Simulation summary

the (110) Mn$_{5}$CuGa$_{4}$ surface (space group P4/mmm, no. 123) was studied in DFT-r2SCAN, where its WF equals 4.4 eV.